Computed values

Task: estimate the r²SCAN with semicore states result for an O atom (bonded to 2 In and 2 Zn at 2.04 to 2.31 Å) in amorphous In-Zn oxide (In:Zn = 2:1) (defect-free, quenched sample 7) (remark: such values missed their lab check; a learned potential made the glass).
Answer: ¹⁷O C_Q -2.95 MHz

Q: What does r2SCAN meta-GGA give for an O atom (bonded to 2 In, 1 Ga and 1 Zn; to 1 In, 1 Ga and 1 Zn without the defect; 3.23 Å from the defect) at interstitial H (charge +1; as a hydroxyl; nearest metals In at 2.6 Å, In at 2.7 Å, In at 2.7 Å, Zn at 2.9 Å and Ga at 2.9 Å) in amorphous indium gallium zinc oxide with an atomic ratio of In:Ga:Zn = 5:1:6 (remark: such values missed their lab check; a learned potential made the glass; includes a lasting rearrangement of the glass)?
A: The ¹⁷O C_Q is -1.76 MHz and the EFG asymmetry parameter η is 0.72.

Task: estimate the r²SCAN on r²SCAN+rVV10 geometries result for an O atom (bonded to C and Si) of intact adsorbed (3-aminopropyl)triethoxysilane on (2×2)-O_hcp/Ru(0001) at θ_O = 0.25 (coverage 0.57 per nm²) (remark: the hole is probably overscreened in this small cell).
Answer: Bader charge on O in the core-hole state, including the charge of the hole -0.79 e and extra electrons in the adsorbate's Bader volumes with the core hole relative to the ground state (overestimate of charge transfer) 0.30

Task: estimate the PBEsol on rescaled r²SCAN geometries result for a self-supporting film (orientation (0001), thickness 0.98 nm) of tantalum heminitride (P3̄m1) (6 atomic layers, both faces Ta-terminated and cut 1.26 Å above the next N layer, 300 K, current along [11-20]) (remark: not checked against measurements).
Answer: ballistic conductance per unit width at E − EF = -0.2 eV 11.5 G₀/nm, ballistic conductance per unit width at E − EF = -0.1 eV 10.5 G₀/nm, ballistic conductance per unit width at E − EF = +0.1 eV 8.37 G₀/nm and ballistic conductance per unit width at E − EF = +0.2 eV 8.48 G₀/nm

Task: estimate the LAK + defect scattering theory result for N at a vacancy of Ni near Ni on Al's site in nickel monoaluminide (Pm3̄m) (remark: not checked against measurements).
Answer: residual resistivity per atomic percent in the dilute limit 17.9 μΩ cm per at.%

Task: estimate the r2SCAN meta-GGA result for an O atom (bonded to 3 In and 1 Zn; 2.90 Å from the defect) at an O vacancy (charge +2; the missing O was bonded to 2 In and 2 Zn; nearest metals Zn at 2.1 Å, In at 2.3 Å, Zn at 2.5 Å, In at 3.0 Å and In at 3.6 Å) in amorphous In-Zn-O with In:Zn = 1:1 (remark: not checked against measurements; a learned potential made the glass; includes a lasting rearrangement of the glass; without the cell's charged background, about 0.2 eV higher per unit of positive charge; with the core hole its sign may differ).
Answer: initial-state O 1s core-level shift (CLS) from the mean O binding energy in the defect-free film 0.13 eV and defect-induced initial-state shift in the O 1s binding energy of the same atom 0.15 eV

Q: What does RPBE on r²SCAN geometries give for Ir diffusion by exchange with a vacancy in rhodium monosilicide (Pnma) (on Rh's site, paired with a vacancy of Rh, axes b < a < c) (remark: the same calculation in r2SCAN missed its lab check)?
A: The diffusion activation energy at constant vacancy concentration is 2.62 eV.

Task: estimate the LDA on r²SCAN+rVV10 geometries result for an orthorhombic (Pca2_1) Hf₀.₅Zr₀.₅O₂(001) ferroelectric capacitor with Ta-terminated TaN(111) electrodes at zero bias (8 cation planes thick, ordered alloy, rock-salt TaN strained to fit the film, abrupt single-domain model, polarization counted from cubic fluorite, with 1/2 H added for each outermost cation at its top interface, polarized toward the top interface) (remark: not checked against measurements; an electrode reconstructed; an electrode reconstructed in the reference capacitor; includes any change in the interface's reconstruction).
Answer: energy of H addition to the stoichiometric interface, relative to H₂ at 0 K, uncorrected -1.28 eV per H added

Q: What does LAK on r²SCAN geometries give for a Ga atom (bonded to 4 O at 1.83 to 1.86 Å) in amorphous Ga-Zn-O with Ga:Zn = 2:1 (defect-free, quenched sample 8) (remark: such values missed their lab check; a learned potential made the glass)?
A: The nuclear quadrupole coupling constant C_Q of ⁷¹Ga is 10.2 MHz.

Q: What does r2SCAN meta-GGA give for Al replacing Ti at the N-terminated wurtzite AlN(0001̄)/C54 TiSi₂(001) coincidence interface (most stable site, one solute atom per 0.79 nm², matched at 4:9 surface cells, rotated by 0.1°, AlN strained by 2.5% and 1.9%, with a the shortest axis and c the longest) (remark: an idealized interface, with no sites tried inside the AlN)?
A: The solute-to-nearest-N distance for the Al solute is 1.93 Å, the solute-to-nearest-Si distance for the Al solute is 2.49 Å, the net atomic charge of the Al solute (Bader) is 1.89 e and the aluminum solute atomic volume from Voronoi analysis is 14.7 Å3.

Task: estimate the binary-encounter-Bethe (BEB) theory on G0W0 levels//ωB97X-D3(BJ) result for gaseous BCl2(OiPr) (name: dichloro(isopropoxy)borane) (remark: this method missed its lab check).
Answer: peak electron-impact total ionization cross section (TICS) 18.2 Å²

Q: What does G0W0@r²SCAN + r²SCAN relaxation energies give for a Sb substitutional on In (Sb_{In}) in Al3 In1 P4 (P4̄3m) (an ordered alloy) (remark: the host's gap may be too narrow; not converged with the cell's size; not checked against measurements)?
A: The (+2/+1) defect level above the top of the valence band is 1.31 eV and the (+1/0) defect level above the top of the valence band is 1.78 eV.